DFT results

TaVCo (space group P4/nbm, no. 125) / TM / calculated band gap: 0.00 eV
TiV3N (space group P4/mmm, no. 123) / HISS / calculated band gap: 0.00 eV
HgSnBi2, (11-20)-cut slab, approximately 9 Å thick, {110} in cubic notation, with magnesium replacing the outermost mercury / AM05 / calculated band gap: 0.00 eV
BaAlSnH (space group P3m1), (11-20) surface, 4.6 Å film / HSE06 / calculated band gap: 0.81 eV
CaMgZn2Al (space group I-4m2), (100) surface, 8.4 Å film / PBEsol / calculated band gap: 0.00 eV
NaO (space group P-6m2, no. 187) / HSE06 / calculated band gap: 3.53 eV
Ag4Sn (space group I4/m, no. 87), (110) face, d_slab = 13.8 Å / HSE06 / calculated band gap: 0.00 eV
Ga4BNP4 (space group Cm, no. 8), (010) face, d_slab = 3.6 Å / HSE03 / calculated band gap: 2.44 eV
cubic CsPbBr3 (space group Pm-3m, no. 221) / mTASK / calculated band gap: 3.17 eV
CaHfS3 (space group Pnma, no. 62), (100) face, d_slab = 3.5 Å / r2SCAN / calculated band gap: 0.81 eV
ZnSiO3 (space group Pnc2, no. 30), (010) face, d_slab = 7.2 Å / r²SCAN+D3(BJ)-ATM / calculated band gap: 3.48 eV
Sr2BiSbO6 (space group R3, no. 146) / HSE06 / calculated band gap: 4.10 eV
Ga2Al2BAs5 (space group R3m), (11-20) surface, 7.8 Å film / HSE06 / calculated band gap: 1.56 eV
Y2ScIn2 (space group P4/mbm, no. 127), (100) face, d_slab = 15.6 Å / r²SCAN+D3(BJ) / calculated band gap: 0.00 eV
Y3NiTe (space group P21/m) / HSE06 / calculated band gap: 0.00 eV
Mo2Re2S5Se3 (space group Pm, no. 6) / r²SCAN+D3(BJ) / calculated band gap: 0.00 eV
Sc4RhPd2Au (space group R-3m, no. 166) / HSE06 / calculated band gap: 0.00 eV
AcLaS4, (010)-cut slab, film thickness ~8 Å, plane indexed on the ordered lattice, Lu replacing the outermost Ac atoms / HISS / calculated band gap: 2.60 eV
MgV2O6 (space group C2/c, no. 15), (001) face, d_slab = 10.8 Å / OFR2 / calculated band gap: 2.82 eV
Ir2Cu3 (space group R-3m, no. 166) / HSE06 / calculated band gap: 0.00 eV
Al2PSb (space group Fdd2) / HSE06 / calculated band gap: 1.81 eV
MnCo5Zn2 (space group I4/mmm), (100) surface, 4.0 Å film / r2SCAN / calculated band gap: 0.00 eV
Ag4CuZn5 (space group P4/mmm, no. 123), (110) face, d_slab = 8.4 Å / HSE06 / calculated band gap: 0.00 eV
VCr, (010)-cut slab, approximately 10 Å thick, {110} in cubic notation, with tungsten replacing the outermost chromium / PBEsol / calculated band gap: 0.00 eV